Calculated properties

A surface In atom (bonded to 3 As, and to O of the adsorbate; 0.2 Å below the adsorbate-free surface's top heavy atom) beside the adsorbed product of the step H2O → OH* + H* (H2O dissociates at a bond to H) on clean InAs(110) surface (at a coverage of 0.64/nm²) was studied in HSE06 ΔSCF on r2SCAN+rVV10 geometries (remark: its lab check passed, but had no case like this; its calibration, in a metal, may not carry over; the product may have lower forms), where its binding energy Eb of the indium 3d5/2 level with respect to the vacuum level of the surface without adsorbates (calibrated to one measured line) equals 448.72 eV.